Simulation summary

4H-SiC (space group P63mc), Y on C's site, 4H polytype, quasi-cubic (k) C site, charge +2, 1 unpaired electron, Y relaxed off the site, no free-carrier scattering, 1e20 defects/cm³, averaged over directions by PBEsol (partly with r2SCAN force constants) + T-matrix and Boltzmann transport (remark: the same calculation in r2SCAN missed its lab check on dopants that give free carriers; the defect's scattering is probably a little low; leaves out scattering by the defect's spin or reorientation; from a small supercell, whose images affect the defect strongly) => 300 K lattice thermal conductivity with phonon MFPs boundary-limited to 20 nm 19.4 W/m·K, 300 K lattice thermal conductivity with phonon MFPs boundary-limited to 100 nm 33.9 W/m·K, 300 K lattice thermal conductivity with phonon MFPs boundary-limited to 1000 nm 48.7 W/m·K